{"compound": "PbHgZnSe3", "space_group": "P3m1", "method": "HSE06", "computed smallest direct gap [eV]": 1.553}
{"compound": "Li2WF6", "space_group": "P312", "method": "PBEsol", "volume [Å³ per atom]": 11.1}
{"compound": "Pb3CdSe4", "space_group": "Amm2", "system": "at 4 GPa", "method": "r2SCAN+rVV10", "median energy of the optical transitions [eV]": 3.039}
{"compound": "Sc5Co4Si", "space_group": "P4/mmm", "method": "HSE06", "lowest optical phonon at the zone centre (negative if imaginary) [cm⁻¹]": 80.56}
{"compound": "LaMoN3", "space_group": "P21/m", "method": "HSE06", "computed band gap [eV]": 2.37}
{"compound": "RhAgP2O8", "space_group": "C2/m", "system": "+1% biaxial strain in the (001) plane", "method": "r2SCAN", "lattice constant a [Å]": 8.048, "lattice constant b [Å]": 5.260, "lattice constant c [Å]": 6.889, "density [g/cm³]": 4.572, "mean distance to the nearest neighbour [Å]": 1.615, "shortest distance from O to its first shell of neighbours [Å]": 1.503}
{"compound": "AgC2N3", "space_group": "Cmcm", "system": "+1% uniaxial strain along [001]", "method": "r2SCAN", "remark": "doubtful", "hole mass (harmonic mean over directions) [m_e]": 1.120}
{"compound": "SbAs3Se6", "space_group": "P21/m", "method": "MN15", "computed band gap [eV]": 2.32}